Simulation summary

| compound | space group | system | theory | result |
|---|---|---|---|---|
| KCd2AtO6 | R3, No. 146 | - | r²SCAN | electrons per atom (filled shells, O 2p) 5.0; band centre from the valence band top (filled shells, O 2p) -1.89 eV |
| CaMg5Zn2 | Immm, No. 71 | - | r²SCAN | absorption of a small sphere in water (400 to 700 nm) 12 μm²/μm³; absorption of a small sphere in water (700 to 1350 nm) 3.0 μm²/μm³ |
| MnH2C6O4S | C2/c, No. 15 | - | r2SCAN+rVV10 | mean spins with what they induce (Mn) 5 μB |
| In4Sn4Bi | I4/mmm | 119Sn Mössbauer spectrum | r²SCAN | isomer shift against CaSnO3 or SnO2 (Sn) 2.95 mm/s; quadrupole splitting (Sn) 0.18 mm/s; field gradient Vzz (Sn) -2.11 ×10²¹ V/m²; field gradient's asymmetry (Sn) 0.35 |
| HfZr6Ti | Amm2, No. 38 | - | r²SCAN | calculated band gap 0.00 eV |
| Ca2BiMnO6 | P2_1/m, No. 11 | - | r2SCAN+U | quadrupole coupling size (Mn) 19.8 MHz; highest NQR line (Mn) 5.63 MHz |
| Nb3Ru4Cu | I4/mmm, No. 139 | - | r²SCAN | permittivity at 633 nm (ε1) 11; permittivity at 633 nm (ε2) 43 |
| Hf3ZrN | Pm-3m | - | r²SCAN | mean Bader charge (Hf) 0.63 e; mean Bader charge (Zr) 0.20 e; mean Bader charge (N) -2.08 e |
| Rh2NiGe | Fmmm | - | r²SCAN | absorption of a small sphere in water (400 to 700 nm) 12 μm²/μm³; absorption of a small sphere in water (700 to 1350 nm) 3.8 μm²/μm³ |
| KLi6PtO6 | R-3m | - | HSE06 | calculated gap of one spin 4.39 eV |
| CaIn2Sb2 | R-3m, No. 166 | - | r2SCAN+rVV10 | bulk modulus 44 GPa |
| Ca5Ge2Si | I4/mcm, No. 140 | - | r²SCAN | shear modulus 30.6 GPa; Young's modulus 74.0 GPa; Poisson ratio 0.21; density 2.85 g/cm³; hydrostatic bulk modulus 41.5 GPa; universal anisotropy index 0.37 |